Relaxed structures from a DFT study of the reaction O-SiH(OH)2* + H2O → O-Si(OH)3* + H2 (co-reactant's ligand exchange; following O-H* + SiH(NMe2)3 → O-SiH(NMe2)2* + HNMe2 and then O-SiH(NMe2)2* + H2O → O-SiH(NMe2)(OH)* + HNMe2 and then O-SiH(NMe2)(OH)* + H2O → O-SiH(OH)2* + HNMe2; the grafted Si is bonded to one O of the surface) on α-cristobalite SiO2(101) with 4.9 single silanols per nm²

They can include metastable forms, forms that only their symmetry keeps from distorting, and reference structures, such as a clean host or a free molecule. Many lattices were held, and may come from another functional. Learned potentials proposed many of the starting structures, and made any amorphous part.

A slab (20 H, 67 O and 33 Si atoms), relaxed in r2SCAN+rVV10 with the first 40 atoms held:
120
Lattice="12.8567 0 0 -2.0524 12.6918 0 0 0 25" pbc="T T F"
H 7.08 2.814 6
H 3.353 5.987 6
H -0.375 9.16 6
H 8.755 12.333 6
H 1.73 0.184 6.474
H 10.859 3.357 6.474
H 7.132 6.53 6.474
H 3.405 9.703 6.474
O 5.86 1.102 7.332
O 2.133 4.275 7.332
O 11.262 7.448 7.332
O 7.535 10.621 7.332
Si 6.589 2.542 7.355
Si 2.862 5.715 7.355
Si -0.866 8.888 7.355
Si 8.264 12.061 7.355
Si 2.254 0.294 7.843
O 9.266 0.518 7.774
Si 11.383 3.467 7.843
O 5.539 3.691 7.774
Si 7.656 6.64 7.843
O 1.812 6.864 7.774
Si 3.929 9.813 7.843
O 10.942 10.037 7.774
O 0 2.816 7.898
O 9.129 5.989 7.898
O 5.402 9.162 7.898
O 1.675 12.335 7.898
Si 5.232 0.017 8.345
O 2.383 1.84 8.29
Si 1.505 3.19 8.345
O 11.512 5.013 8.29
Si 10.634 6.363 8.345
O 7.785 8.186 8.29
Si 6.907 9.536 8.345
O 4.058 11.358 8.29
O 7.806 2.577 8.414
O 4.078 5.75 8.414
O 0.351 8.923 8.414
O 9.48 12.096 8.414
Si 9.11 1.724 8.844
O 10.41 2.679 8.865
Si 5.377 4.892 8.857
O 6.68 5.848 8.865
Si 1.643 8.064 8.851
O 2.954 9.013 8.869
Si 10.779 11.238 8.85
O -0.773 12.191 8.866
O 5.276 0.62 9.845
O 1.547 3.836 9.819
O 10.668 7.027 9.813
O 6.914 10.133 9.849
O 8.951 1.151 10.346
O 1.373 7.491 10.334
O 10.561 10.667 10.344
O 5.196 4.308 10.353
O 0.144 2.117 11.213
O 9.206 5.353 11.189
Si 4.644 0.36 11.306
Si 0.897 3.551 11.262
Si 10.01 6.758 11.255
Si 6.303 9.914 11.328
O 1.817 11.629 11.29
O 5.489 8.52 11.382
O 3.615 1.559 11.641
O -0.155 4.722 11.612
O 8.998 7.955 11.632
O 5.33 11.156 11.681
Si 9.464 1.405 11.857
Si 5.685 4.51 11.887
O 3.388 6.957 11.913
Si 1.922 7.619 11.85
Si -1.752 10.846 11.858
O -0.285 10.192 11.998
O 10.918 0.762 12.14
O 7.169 3.908 12.107
O 9.584 2.969 12.225
Si 8.707 4.323 12.341
O 5.782 6.071 12.281
O 2.069 9.168 12.3
O -1.611 12.404 12.262
O 5.802 0.388 12.442
Si 12.481 1.099 12.369
O 2.064 3.573 12.38
O 11.177 6.74 12.373
Si 4.867 7.403 12.388
O 7.491 9.924 12.43
Si 1.246 10.556 12.362
Si -0.381 5.855 12.749
O 8.416 0.653 12.833
Si 3.379 2.71 12.76
O 4.658 3.694 12.838
O 0.908 6.827 12.835
Si 8.821 9.074 12.791
O 10.08 10.084 12.846
Si 5.116 12.301 12.809
O -0.148 1.796 13.824
O 8.916 5.03 13.796
O 1.397 11.25 13.827
O 4.742 7.937 13.902
H 9.819 5.008 14.147
H 0.753 1.746 14.177
O 3.003 2.024 14.189
O -0.76 5.144 14.164
H 8.631 7.387 14.238
O 8.649 8.354 14.243
H -0.399 4.265 14.33
H 5.415 8.506 14.301
O 5.032 11.668 14.287
H 3.477 1.222 14.436
H 7.585 12.495 14.387
H 1.761 10.719 14.54
H 6.315 9.627 14.996
O 7.581 11.818 15.073
Si 6.155 11.053 15.319
H 8.358 9.21 16.21
H 8.641 10.638 16.622
O 5.539 11.243 16.805
O 8.165 9.85 16.91
H 6.074 10.808 17.479

A slab (20 H, 67 O and 33 Si atoms), relaxed in r2SCAN+rVV10 with the first 40 atoms held:
120
Lattice="12.8567 0 0 -2.0524 12.6918 0 0 0 25" pbc="T T F"
H 7.08 2.814 6
H 3.353 5.987 6
H -0.375 9.16 6
H 8.755 12.333 6
H 1.73 0.184 6.474
H 10.859 3.357 6.474
H 7.132 6.53 6.474
H 3.405 9.703 6.474
O 5.86 1.102 7.332
O 2.133 4.275 7.332
O 11.262 7.448 7.332
O 7.535 10.621 7.332
Si 6.589 2.542 7.355
Si 2.862 5.715 7.355
Si -0.866 8.888 7.355
Si 8.264 12.061 7.355
Si 2.254 0.294 7.843
O 9.266 0.518 7.774
Si 11.383 3.467 7.843
O 5.539 3.691 7.774
Si 7.656 6.64 7.843
O 1.812 6.864 7.774
Si 3.929 9.813 7.843
O 10.942 10.037 7.774
O 0 2.816 7.898
O 9.129 5.989 7.898
O 5.402 9.162 7.898
O 1.675 12.335 7.898
Si 5.232 0.017 8.345
O 2.383 1.84 8.29
Si 1.505 3.19 8.345
O 11.512 5.013 8.29
Si 10.634 6.363 8.345
O 7.785 8.186 8.29
Si 6.907 9.536 8.345
O 4.058 11.358 8.29
O 7.806 2.577 8.414
O 4.078 5.75 8.414
O 0.351 8.923 8.414
O 9.48 12.096 8.414
Si 9.109 1.723 8.847
Si 10.779 11.238 8.849
O 10.41 2.678 8.864
Si 5.377 4.892 8.859
O 6.68 5.849 8.864
Si 1.643 8.064 8.85
O 2.955 9.012 8.869
O -0.773 12.191 8.866
O 5.282 0.628 9.841
O 1.548 3.838 9.819
O 10.665 7.027 9.814
O 6.916 10.125 9.848
O 1.366 7.494 10.333
O 10.56 10.668 10.343
O 8.95 1.153 10.352
O 5.2 4.32 10.36
O 0.143 2.119 11.209
O 9.213 5.352 11.198
Si 4.651 0.359 11.301
Si 0.899 3.551 11.261
Si 10.014 6.758 11.258
Si 6.309 9.923 11.328
O 1.836 11.623 11.273
O 5.518 8.523 11.435
O 3.615 1.552 11.639
O -0.152 4.723 11.613
O 9 7.955 11.638
O 5.328 11.169 11.642
Si 1.933 7.62 11.843
Si 9.464 1.398 11.865
Si 5.683 4.518 11.899
O 3.4 6.964 11.88
Si -1.735 10.849 11.851
O -0.269 10.199 11.978
O 10.921 0.76 12.139
O 7.169 3.917 12.116
O 9.578 2.963 12.236
Si 8.708 4.322 12.349
O 5.776 6.072 12.316
O 2.08 9.169 12.298
O -1.605 12.406 12.257
O 5.808 0.389 12.439
Si 12.484 1.1 12.365
O 2.067 3.568 12.379
O 11.185 6.747 12.373
Si 4.86 7.408 12.425
O 7.518 9.986 12.408
Si 1.26 10.558 12.353
Si -0.372 5.861 12.747
O 8.42 0.642 12.844
Si 3.38 2.703 12.758
O 4.659 3.687 12.839
O 0.922 6.826 12.831
Si 8.825 9.103 12.764
O 10.109 10.072 12.843
Si 5.121 12.292 12.788
O -0.145 1.796 13.821
O 8.929 5.028 13.804
O 1.397 11.254 13.818
O 4.674 7.92 13.929
H 9.837 5.003 14.143
H 0.758 1.747 14.171
O 3.005 2.011 14.185
O -0.753 5.156 14.166
O 8.563 8.416 14.226
O 5.023 11.605 14.242
H -0.382 4.282 14.338
H 8.627 7.454 14.28
H 3.449 1.184 14.407
H 5.291 8.485 14.441
H 1.849 10.749 14.503
H 7.583 12.57 14.645
H 7.173 9.187 15.074
O 7.511 11.824 15.249
H 2.978 9.318 15.44
O 6.296 9.507 15.368
Si 6.054 11.124 15.409
H 2.929 9.845 15.97
O 5.273 11.495 16.782
H 5.643 11.155 17.6

A slab (20 H, 67 O and 33 Si atoms), relaxed in r2SCAN+rVV10 with the first 40 atoms held:
120
Lattice="12.8567 0 0 -2.0524 12.6918 0 0 0 25" pbc="T T F"
H 7.08 2.814 6
H 3.353 5.987 6
H -0.375 9.16 6
H 8.755 12.333 6
H 1.73 0.184 6.474
H 10.859 3.357 6.474
H 7.132 6.53 6.474
H 3.405 9.703 6.474
O 5.86 1.102 7.332
O 2.133 4.275 7.332
O 11.262 7.448 7.332
O 7.535 10.621 7.332
Si 6.589 2.542 7.355
Si 2.862 5.715 7.355
Si -0.866 8.888 7.355
Si 8.264 12.061 7.355
Si 2.254 0.295 7.843
O 9.267 0.518 7.774
Si 11.383 3.467 7.843
O 5.539 3.691 7.774
Si 7.656 6.64 7.843
O 1.812 6.864 7.774
Si 3.929 9.813 7.843
O 10.941 10.037 7.774
O 0 2.816 7.898
O 9.129 5.989 7.898
O 5.402 9.162 7.898
O 1.675 12.335 7.898
Si 5.232 0.017 8.345
O 2.383 1.84 8.29
Si 1.505 3.19 8.345
O 11.512 5.013 8.29
Si 10.634 6.363 8.345
O 7.785 8.186 8.29
Si 6.907 9.536 8.345
O 4.058 11.358 8.29
O 7.806 2.577 8.414
O 4.078 5.75 8.414
O 0.351 8.923 8.414
O 9.481 12.096 8.414
Si 9.112 1.722 8.849
Si 1.644 8.063 8.843
Si 10.782 11.239 8.848
O 10.408 2.682 8.863
Si 5.378 4.889 8.855
O 6.677 5.853 8.865
O 2.954 9.014 8.872
O -0.771 12.192 8.866
O 5.238 0.624 9.848
O 1.55 3.882 9.792
O 10.664 7.027 9.817
O 6.891 10.138 9.849
O 8.977 1.136 10.348
O 5.217 4.279 10.344
O 1.377 7.459 10.314
O 10.592 10.663 10.345
O 0.24 2.118 11.193
Si 0.931 3.581 11.242
O 9.239 5.357 11.222
Si 4.671 0.406 11.347
Si 10.041 6.76 11.276
Si 6.338 9.935 11.351
O 1.893 11.652 11.417
O 5.556 8.527 11.465
O -0.159 4.716 11.604
O 3.633 1.58 11.731
O 9.033 7.954 11.683
O 5.335 11.14 11.747
Si 9.54 1.383 11.85
O 3.444 6.924 11.838
Si 1.97 7.58 11.808
Si -1.678 10.849 11.844
Si 5.74 4.476 11.868
O -0.216 10.184 11.973
O 11.01 0.76 12.08
O 7.219 3.864 12.083
O 9.652 2.953 12.199
O 5.866 6.048 12.221
O 2.149 9.13 12.241
O -1.526 12.406 12.242
Si 12.565 1.104 12.347
O 2.123 3.675 12.318
Si 8.753 4.287 12.345
O 5.897 0.483 12.409
O 11.226 6.756 12.379
Si 4.913 7.34 12.362
O 7.574 10.016 12.392
Si 1.308 10.505 12.398
Si -0.342 5.851 12.745
O 8.51 0.632 12.839
Si 3.385 2.784 12.804
O 0.971 6.8 12.816
Si 8.87 9.128 12.783
O 10.165 10.086 12.844
Si 5.176 12.351 12.808
O 4.713 3.713 12.854
O -0.064 1.804 13.798
O 8.95 4.948 13.821
O 4.743 7.766 13.917
O 1.44 10.978 13.949
H 0.854 1.823 14.122
O 2.915 2.237 14.244
H 9.854 4.917 14.169
O -0.709 5.153 14.168
H -0.326 4.286 14.346
O 8.56 8.535 14.267
O 4.988 11.814 14.323
H 8.755 7.609 14.443
H 5.477 8.201 14.4
H 2.075 10.445 14.483
H 3.52 1.624 14.751
H 3.649 8.945 14.767
H 2.004 12.402 14.849
H 5.346 0.521 15.047
H 6.999 9.692 15.184
O 3.492 9.79 15.24
O 6.059 9.546 15.347
O 4.439 0.449 15.367
Si 4.864 10.659 15.459
H 4.826 11.331 16.757

A slab (20 H, 67 O and 33 Si atoms), relaxed in r2SCAN+rVV10 with the first 40 atoms held:
120
Lattice="12.8567 0 0 -2.0524 12.6918 0 0 0 25" pbc="T T F"
H 7.08 2.814 6
H 3.353 5.987 6
H -0.375 9.16 6
H 8.755 12.333 6
H 1.73 0.184 6.474
H 10.859 3.357 6.474
H 7.132 6.53 6.474
H 3.405 9.703 6.474
O 5.86 1.102 7.332
O 2.133 4.275 7.332
O 11.262 7.448 7.332
O 7.535 10.621 7.332
Si 6.589 2.542 7.355
Si 2.862 5.715 7.355
Si -0.866 8.888 7.355
Si 8.264 12.061 7.355
Si 2.254 0.295 7.843
O 9.267 0.518 7.774
Si 11.383 3.467 7.843
O 5.539 3.691 7.774
Si 7.656 6.64 7.843
O 1.812 6.864 7.774
Si 3.929 9.813 7.843
O 10.941 10.037 7.774
O 0 2.816 7.898
O 9.129 5.989 7.898
O 5.402 9.162 7.898
O 1.675 12.335 7.898
Si 5.232 0.017 8.345
O 2.383 1.84 8.29
Si 1.505 3.19 8.345
O 11.512 5.013 8.29
Si 10.634 6.363 8.345
O 7.785 8.186 8.29
Si 6.907 9.536 8.345
O 4.058 11.358 8.29
O 7.806 2.577 8.414
O 4.078 5.75 8.414
O 0.351 8.923 8.414
O 9.481 12.096 8.414
Si 9.112 1.722 8.849
Si 1.644 8.063 8.842
Si 10.782 11.239 8.849
O 10.408 2.682 8.863
Si 5.378 4.89 8.855
O 6.677 5.852 8.865
O 2.954 9.014 8.872
O -0.771 12.192 8.866
O 1.554 3.876 9.795
O 10.663 7.031 9.816
O 6.899 10.133 9.848
O 5.236 0.617 9.851
O 8.976 1.141 10.349
O 5.215 4.288 10.347
O 1.372 7.457 10.312
O 10.585 10.668 10.347
O 0.224 2.122 11.192
Si 0.927 3.58 11.242
O 9.222 5.371 11.217
Si 4.663 0.402 11.348
Si 10.031 6.77 11.272
Si 6.322 9.952 11.344
O 1.861 11.659 11.414
O 5.527 8.55 11.465
O -0.159 4.721 11.596
O 3.631 1.589 11.72
O 9.027 7.969 11.674
O 5.337 11.179 11.701
Si 1.957 7.586 11.809
Si 9.523 1.398 11.855
Si 5.73 4.494 11.872
O 3.431 6.932 11.851
Si -1.7 10.856 11.851
O -0.24 10.187 11.991
O 10.991 0.774 12.099
O 7.208 3.883 12.095
O 9.642 2.97 12.194
O 5.854 6.067 12.225
O 2.132 9.138 12.232
Si 12.548 1.113 12.35
O 2.11 3.663 12.331
Si 8.743 4.303 12.345
O -1.546 12.412 12.251
O 5.871 0.467 12.425
O 11.213 6.757 12.377
Si 4.9 7.359 12.367
O 7.547 10.016 12.401
Si 1.287 10.509 12.397
Si -0.352 5.853 12.739
O 8.482 0.661 12.839
Si 3.387 2.783 12.802
O 0.956 6.809 12.817
Si 8.847 9.132 12.783
Si 5.166 12.355 12.806
O 4.698 3.733 12.855
O 10.137 10.099 12.85
O -0.069 1.82 13.798
O 8.951 4.97 13.817
O 4.729 7.789 13.922
O 1.428 10.963 13.954
H 0.857 1.851 14.101
O 2.923 2.223 14.24
H 9.858 4.941 14.158
O -0.717 5.144 14.159
H -0.361 4.259 14.307
O 8.541 8.52 14.26
O 5.046 11.738 14.286
H 8.717 7.585 14.411
H 5.458 8.207 14.425
H 2.112 10.453 14.458
H 3.482 1.592 14.767
H 3.621 8.958 14.782
H 1.799 12.317 14.981
H 6.948 9.68 15.229
O 3.459 9.801 15.256
O 4.212 0.344 15.544
O 6.023 9.526 15.455
Si 4.841 10.666 15.47
H 3.844 0.197 16.421
H 4.767 11.377 16.746

A slab (20 H, 67 O and 33 Si atoms), relaxed in r2SCAN+rVV10 with the first 40 atoms held:
120
Lattice="12.8567 0 0 -2.0524 12.6918 0 0 0 25" pbc="T T F"
H 7.08 2.814 6
H 3.353 5.987 6
H -0.375 9.16 6
H 8.755 12.333 6
H 1.73 0.184 6.474
H 10.859 3.357 6.474
H 7.132 6.53 6.474
H 3.405 9.703 6.474
O 5.86 1.102 7.332
O 2.133 4.275 7.332
O 11.262 7.448 7.332
O 7.535 10.621 7.332
Si 6.589 2.542 7.355
Si 2.862 5.715 7.355
Si -0.866 8.888 7.355
Si 8.264 12.061 7.355
Si 2.254 0.295 7.843
O 9.267 0.518 7.774
Si 11.383 3.467 7.843
O 5.539 3.691 7.774
Si 7.656 6.64 7.843
O 1.812 6.864 7.774
Si 3.929 9.813 7.843
O 10.941 10.037 7.774
O 0 2.816 7.898
O 9.129 5.989 7.898
O 5.402 9.162 7.898
O 1.675 12.335 7.898
Si 5.232 0.017 8.345
O 2.383 1.84 8.29
Si 1.505 3.19 8.345
O 11.512 5.013 8.29
Si 10.634 6.363 8.345
O 7.785 8.186 8.29
Si 6.907 9.536 8.345
O 4.058 11.358 8.29
O 7.806 2.577 8.414
O 4.078 5.75 8.414
O 0.351 8.923 8.414
O 9.481 12.096 8.414
Si 9.109 1.723 8.847
Si 1.643 8.064 8.849
Si 10.78 11.239 8.849
O 10.409 2.678 8.865
Si 5.377 4.893 8.86
O 6.681 5.849 8.865
O 2.956 9.01 8.87
O -0.772 12.192 8.866
O 5.287 0.63 9.839
O 1.551 3.837 9.819
O 10.666 7.021 9.817
O 6.915 10.123 9.849
O 1.359 7.486 10.328
O 10.563 10.671 10.344
O 8.947 1.153 10.351
O 5.196 4.335 10.368
O 0.136 2.122 11.204
O 9.201 5.353 11.202
Si 4.65 0.356 11.295
Si 0.899 3.55 11.26
Si 10.01 6.755 11.259
Si 6.307 9.921 11.329
O 1.833 11.624 11.263
O 5.516 8.516 11.429
O 3.613 1.552 11.623
O -0.148 4.727 11.609
O 9.001 7.957 11.635
O 5.32 11.16 11.646
Si 1.913 7.631 11.838
Si 9.455 1.398 11.867
Si 5.667 4.52 11.911
O 3.381 6.968 11.895
Si -1.733 10.854 11.853
O -0.268 10.208 11.986
O 10.915 0.766 12.139
O 7.156 3.928 12.13
O 9.563 2.964 12.242
O 2.075 9.175 12.283
O -1.611 12.413 12.26
O 5.807 0.392 12.432
Si 12.477 1.105 12.363
O 2.061 3.56 12.384
Si 8.698 4.325 12.356
O 5.75 6.073 12.351
O 11.176 6.738 12.379
Si 4.843 7.414 12.417
O 7.513 9.977 12.411
Si 1.261 10.575 12.369
Si -0.376 5.857 12.747
O 8.417 0.633 12.842
Si 3.373 2.684 12.756
O 4.644 3.68 12.845
O 0.907 6.837 12.835
Si 8.828 9.103 12.764
O 10.105 10.08 12.841
Si 5.114 12.287 12.79
O -0.151 1.809 13.816
O 8.925 5.033 13.81
O 1.425 11.25 13.826
O 4.658 7.978 13.918
H 0.753 1.757 14.165
O 3.006 1.966 14.172
H 9.832 4.998 14.151
O -0.746 5.137 14.162
O 8.574 8.413 14.225
O 5.017 11.602 14.243
H 3.381 1.09 14.331
H -0.408 4.244 14.302
H 8.656 7.451 14.279
H 5.346 8.493 14.412
H 1.922 10.699 14.484
H 7.572 12.516 14.628
H 3.35 8.983 14.787
H 7.183 9.19 15.089
O 6.281 9.489 15.324
O 7.473 11.842 15.308
O 2.879 9.612 15.367
Si 6.024 11.109 15.434
H 2.474 9.073 16.054
H 5.375 11.382 16.717

A slab (20 H, 67 O and 33 Si atoms), relaxed in r2SCAN+rVV10 with the first 40 atoms held:
120
Lattice="12.8567 0 0 -2.0524 12.6918 0 0 0 25" pbc="T T F"
H 7.08 2.814 6
H 3.353 5.987 6
H -0.375 9.16 6
H 8.755 12.333 6
H 1.73 0.184 6.474
H 10.859 3.357 6.474
H 7.132 6.53 6.474
H 3.405 9.703 6.474
O 5.86 1.102 7.332
O 2.133 4.275 7.332
O 11.262 7.448 7.332
O 7.535 10.621 7.332
Si 6.589 2.542 7.355
Si 2.862 5.715 7.355
Si -0.866 8.888 7.355
Si 8.264 12.061 7.355
Si 2.254 0.294 7.843
O 9.266 0.518 7.774
Si 11.383 3.467 7.843
O 5.539 3.691 7.774
Si 7.656 6.64 7.843
O 1.812 6.864 7.774
Si 3.929 9.813 7.843
O 10.942 10.037 7.774
O 0 2.816 7.898
O 9.129 5.989 7.898
O 5.402 9.162 7.898
O 1.675 12.335 7.898
Si 5.232 0.017 8.345
O 2.383 1.84 8.29
Si 1.505 3.19 8.345
O 11.512 5.013 8.29
Si 10.634 6.363 8.345
O 7.785 8.186 8.29
Si 6.907 9.536 8.345
O 4.058 11.358 8.29
O 7.806 2.577 8.414
O 4.078 5.75 8.414
O 0.351 8.923 8.414
O 9.48 12.096 8.414
Si 9.109 1.722 8.849
Si 1.647 8.067 8.842
Si 10.782 11.24 8.85
O 10.408 2.681 8.864
Si 5.372 4.888 8.851
O 6.678 5.845 8.869
O 2.958 9.013 8.872
O -0.771 12.194 8.866
O 5.304 0.639 9.833
O 1.562 3.865 9.809
O 10.641 6.983 9.841
O 6.905 10.128 9.852
O 8.966 1.129 10.341
O 5.13 4.283 10.326
O 1.387 7.492 10.327
O 10.603 10.667 10.349
O 0.222 2.107 11.18
Si 4.715 0.338 11.302
Si 0.964 3.54 11.263
Si 10.083 6.761 11.338
O 1.947 11.581 11.269
O 9.284 5.366 11.415
Si 6.38 9.907 11.362
O 5.675 8.46 11.494
O 3.636 1.485 11.662
O -0.095 4.686 11.681
Si 9.523 1.36 11.846
Si 5.729 4.406 11.825
O 3.502 6.949 11.774
Si 2.034 7.611 11.801
O 9.106 7.974 11.757
Si -1.64 10.859 11.838
O 5.337 11.078 11.754
O 7.206 3.759 11.857
O -0.175 10.198 11.95
O 10.997 0.728 12.045
O 9.633 2.921 12.229
O -1.504 12.419 12.236
Si 12.54 1.087 12.324
O 5.863 5.958 12.258
O 2.187 9.146 12.286
O 5.887 0.402 12.418
O 2.151 3.556 12.359
Si 8.669 4.216 12.382
O 11.327 6.78 12.382
Si 4.965 7.294 12.367
O 7.621 10.037 12.393
Si 1.353 10.535 12.357
O 8.502 0.59 12.823
Si 3.434 2.656 12.761
O 4.741 3.603 12.828
Si -0.244 5.878 12.756
O 1.07 6.807 12.825
Si 8.913 9.172 12.829
Si 5.182 12.292 12.819
O 10.226 10.109 12.867
O -0.125 1.799 13.782
O 1.48 11.179 13.838
O 8.525 4.678 13.913
O 4.727 7.729 13.909
H 0.778 1.772 14.135
O 3.037 1.992 14.197
O -0.536 5.255 14.246
H -0.491 4.293 14.32
O 8.573 8.641 14.324
O 5.063 11.739 14.325
H 3.421 1.13 14.394
H 9.084 5.341 14.356
H 5.44 8.143 14.438
H 2.101 10.723 14.443
H 9.162 7.969 14.718
H 3.561 8.993 14.745
H 10.951 6.118 15.027
H 6.979 9.573 15.159
O 10.08 6.483 15.297
O 3.467 9.818 15.258
O 6.05 9.468 15.414
Si 4.883 10.616 15.471
H 9.998 6.299 16.239
H 4.84 11.299 16.766

A slab (18 H, 66 O and 33 Si atoms), relaxed in r2SCAN+rVV10 with the first 40 atoms held:
117
Lattice="12.8567 0 0 -2.0524 12.6918 0 0 0 25" pbc="T T F"
H 7.08 2.814 6
H 3.353 5.987 6
H -0.375 9.16 6
H 8.755 12.333 6
H 1.73 0.184 6.474
H 10.859 3.357 6.474
H 7.132 6.53 6.474
H 3.405 9.703 6.474
O 5.86 1.102 7.332
O 2.133 4.275 7.332
O 11.262 7.448 7.332
O 7.535 10.621 7.332
Si 6.589 2.542 7.355
Si 2.862 5.715 7.355
Si -0.866 8.888 7.355
Si 8.264 12.061 7.355
Si 2.254 0.294 7.843
O 9.266 0.518 7.774
Si 11.383 3.467 7.843
O 5.539 3.691 7.774
Si 7.656 6.64 7.843
O 1.812 6.864 7.774
Si 3.929 9.813 7.843
O 10.942 10.037 7.774
O 0 2.816 7.898
O 9.129 5.989 7.898
O 5.402 9.162 7.898
O 1.675 12.335 7.898
Si 5.232 0.017 8.345
O 2.383 1.84 8.29
Si 1.505 3.19 8.345
O 11.512 5.013 8.29
Si 10.634 6.363 8.345
O 7.785 8.186 8.29
Si 6.907 9.536 8.345
O 4.058 11.358 8.29
O 7.806 2.577 8.414
O 4.078 5.75 8.414
O 0.351 8.923 8.414
O 9.48 12.096 8.414
Si 10.779 11.239 8.846
Si 9.108 1.719 8.851
O 10.408 2.677 8.866
Si 5.378 4.892 8.855
O 6.68 5.849 8.866
Si 1.648 8.065 8.85
O 2.954 9.019 8.869
O -0.772 12.19 8.868
O 5.247 0.649 9.827
O 1.557 3.839 9.82
O 10.652 7.008 9.824
O 6.919 10.168 9.834
O 8.946 1.126 10.347
O 1.421 7.493 10.344
O 10.562 10.654 10.334
O 5.193 4.319 10.355
O 0.164 2.12 11.212
Si 4.648 0.401 11.3
Si 0.913 3.554 11.267
O 9.247 5.336 11.268
Si 10.026 6.755 11.288
O 5.517 8.499 11.292
Si 6.319 9.906 11.307
O 1.867 11.647 11.331
O -0.133 4.731 11.619
O 3.606 1.577 11.66
O 9.013 7.953 11.662
O 5.297 11.097 11.708
Si -1.733 10.836 11.838
Si 9.482 1.348 11.862
Si 5.708 4.497 11.883
Si 1.959 7.636 11.862
O 3.437 7.004 11.984
O -0.266 10.171 11.967
O 10.951 0.724 12.09
O 7.181 3.871 12.079
O 9.589 2.914 12.226
O -1.57 12.395 12.23
Si 12.503 1.08 12.348
O 5.818 6.056 12.299
O 2.094 9.188 12.313
O 5.865 0.472 12.36
O 2.071 3.578 12.395
Si 8.718 4.268 12.372
O 11.219 6.762 12.378
Si 4.954 7.414 12.362
O 7.5 9.926 12.406
Si 1.249 10.567 12.362
O 8.454 0.571 12.843
Si 3.389 2.725 12.79
O 4.68 3.7 12.846
Si -0.348 5.867 12.756
O 0.948 6.836 12.838
Si 8.835 9.094 12.806
O 10.11 10.087 12.842
Si 5.11 12.297 12.772
O -0.134 1.752 13.818
O 1.375 11.263 13.83
O 8.849 4.884 13.866
O 5.125 7.999 13.871
H 4.825 8.898 14.04
H 0.772 1.715 14.16
O 3.044 2.074 14.233
H 9.74 5.068 14.192
O -0.706 5.169 14.181
O 4.843 11.663 14.244
H -0.37 4.279 14.334
O 8.705 8.476 14.293
H 7.959 7.893 14.463
H 3.705 1.487 14.641
H 1.02 10.791 14.587
O 5.298 0.831 15.453
H 5.756 1.661 15.63
Si 4.162 12.171 15.638
H 3.277 11.108 16.124
H 6.211 12.192 16.559
O 5.332 12.55 16.704

A slab (18 H, 67 O and 33 Si atoms), relaxed in r2SCAN+rVV10 with the first 40 atoms held:
118
Lattice="12.8567 0 0 -2.0524 12.6918 0 0 0 25" pbc="T T F"
H 7.08 2.814 6
H 3.353 5.987 6
H -0.375 9.16 6
H 8.755 12.333 6
H 1.73 0.184 6.474
H 10.859 3.357 6.474
H 7.132 6.53 6.474
H 3.405 9.703 6.474
O 5.86 1.102 7.332
O 2.133 4.275 7.332
O 11.262 7.448 7.332
O 7.535 10.621 7.332
Si 6.589 2.542 7.355
Si 2.862 5.715 7.355
Si -0.866 8.888 7.355
Si 8.264 12.061 7.355
Si 2.254 0.295 7.843
O 9.267 0.518 7.774
Si 11.383 3.467 7.843
O 5.539 3.691 7.774
Si 7.656 6.64 7.843
O 1.812 6.864 7.774
Si 3.929 9.813 7.843
O 10.941 10.037 7.774
O 0 2.816 7.898
O 9.129 5.989 7.898
O 5.402 9.162 7.898
O 1.675 12.335 7.898
Si 5.232 0.017 8.345
O 2.383 1.84 8.29
Si 1.505 3.19 8.345
O 11.512 5.013 8.29
Si 10.634 6.363 8.345
O 7.785 8.186 8.29
Si 6.907 9.536 8.345
O 4.058 11.358 8.29
O 7.806 2.577 8.414
O 4.078 5.75 8.414
O 0.351 8.923 8.414
O 9.481 12.096 8.414
Si 9.11 1.723 8.846
Si 10.773 11.236 8.849
O 10.409 2.68 8.863
Si 5.379 4.893 8.855
O 6.68 5.85 8.865
Si 1.648 8.066 8.852
O 2.956 9.017 8.869
O -0.773 12.185 8.868
O 5.265 0.622 9.843
O 1.552 3.822 9.83
O 10.678 7.02 9.815
O 6.908 10.156 9.837
O 8.951 1.148 10.344
O 1.433 7.487 10.346
O 10.498 10.659 10.33
O 5.199 4.33 10.36
O 0.161 2.099 11.23
O 9.203 5.34 11.181
Si 10.002 6.747 11.246
Si 4.617 0.365 11.298
Si 0.909 3.534 11.279
O 5.484 8.523 11.327
Si 6.286 9.932 11.307
O 1.776 11.645 11.281
O 3.607 1.581 11.631
O -0.14 4.715 11.622
O 8.979 7.941 11.599
O 5.298 11.155 11.671
Si 11.064 10.808 11.838
Si 9.463 1.391 11.861
Si 5.686 4.522 11.896
Si 1.917 7.661 11.88
O -0.326 10.147 11.894
O 10.919 0.753 12.119
O 7.167 3.922 12.124
O 3.393 7.038 12.075
O 9.584 2.959 12.224
Si 8.714 4.313 12.341
O 5.783 6.087 12.304
O 2.043 9.213 12.312
Si 1.165 10.577 12.345
O -1.635 12.36 12.259
O 5.779 0.394 12.429
Si 12.48 1.069 12.37
O 2.063 3.558 12.415
O 11.159 6.726 12.376
Si 4.914 7.445 12.398
O 7.472 9.945 12.405
Si -0.385 5.857 12.746
O 8.394 0.659 12.817
Si 3.391 2.703 12.782
O 4.657 3.713 12.843
O 0.887 6.852 12.832
Si 8.772 9.053 12.76
O 10.062 10.026 12.842
Si 5.106 12.318 12.781
O -0.141 1.748 13.833
O 8.946 5.019 13.795
O 1.176 11.24 13.815
O 4.986 8.09 13.903
H 9.855 4.976 14.131
H 0.759 1.674 14.184
O 3.076 2.008 14.216
O -0.757 5.152 14.168
O 8.43 8.322 14.174
H -0.376 4.283 14.34
H 8.717 7.406 14.273
H 5.877 8.211 14.257
O 5.021 11.676 14.256
H 3.6 1.243 14.496
H 1.707 10.777 14.489
H 3.632 9.38 14.87
O 3.191 10.113 15.333
Si 4.09 11.456 15.559
O 3.001 12.656 15.764
H 5.247 0.566 16.488
H 5.977 11.293 16.755
O 5.031 11.396 16.88
